compound; space group; case; functional; remark; result
C9H7N5; P-1; -; HSE06+D3; -; first-shell H bond distance (max.) 1.088 Å
C8H4N2; P21/c; at 0.5 GPa; HSE06+D3; -; "first-shell H bond distance (max.) 1.081 Å; change in cell volume -4.041 %"
C6H15N3O7; P2_1; at 3 GPa; r2SCAN+D3(BJ); doubtful: two programs disagree under rVV10; first-shell H bond distance (max.) 1.102 Å
C4H3BrN2; P2_1/c; at 2 GPa; r2SCAN+D3(BJ); -; "first-shell H bond distance (max.) 1.085 Å; change in cell volume -11.30 %"
C2H8IN; C2/m; at 3 GPa; r2SCAN+D3(BJ); -; "first-shell H bond distance (max.) 1.086 Å; change in cell volume -15.83 %"
C10H4Br2N4S4; P2_1/c; at 3 GPa; r2SCAN+D3(BJ); -; "first-shell H bond distance (max.) 1.080 Å; change in cell volume -13.66 %"
C17H22B10; P-1; -; r2SCAN+D3(BJ); -; first-shell H bond distance (max.) 1.185 Å
C14H12Br4; P-1; at 1 GPa; HSE06+D3; -; "first-shell H bond distance (max.) 1.086 Å; change in cell volume -7.758 %"
C8H18N2O4; C2/m; at 1 GPa; r2SCAN+D3(BJ); -; "first-shell H bond distance (max.) 1.091 Å; change in cell volume -5.619 %"
C28H22O2S4; P2_1/c; at 1.5 GPa; r2SCAN+D3(BJ); -; first-shell H bond distance (max.) 1.089 Å
C6H3F3; C2/c; at 1 GPa; HSE06+D3; -; "first-shell H bond distance (max.) 1.080 Å; change in cell volume -7.362 %"
C6H10Cl4N4Sn; P-1; at 1 GPa; HSE06+D3; -; "first-shell H bond distance (max.) 1.078 Å; change in cell volume -8.441 %"
C6H16O14; P-1; at 4 GPa; HSE06+D3; -; "first-shell H bond distance (max.) 1.012 Å; change in cell volume -8.924 %"
C14H16N2O6; P-1; -; r2SCAN+D3(BJ); -; first-shell H bond distance (max.) 1.100 Å
C20H16Br4FeS8Se8; P-1; +0.5% uniaxial strain along [010]; rVV10; -; first-shell H bond distance (max.) 1.100 Å
C6H2Cl2O4; P21/c; at 1.5 GPa; r2SCAN+D3(BJ); -; "first-shell H bond distance (max.) 0.994 Å; change in cell volume -7.206 %"